An In atom (with a share of the trapped electrons; neighbours O at 2.15, 2.25, 2.29 and 2.31 Å; nearest metal Zn at 2.88 Å; 2.98 Å from the defect) at interstitial H (charge -1; as a hydroxyl; nearest metals Zn at 2.3 Å, Ga at 2.3 Å, Ga at 2.5 Å, Ga at 2.6 Å and Zn at 2.9 Å) in amorphous InGaZnO4 (a-InGaZnO4) was studied in DFT-r2SCAN (remark: a learned potential made the glass; it may ionize in a larger cell; metals trap two of the electrons, and in HSE06 such forms are almost never as stable as charge +1), where its defect-induced increase in the s-electron population of the atom's sphere equals 0.21.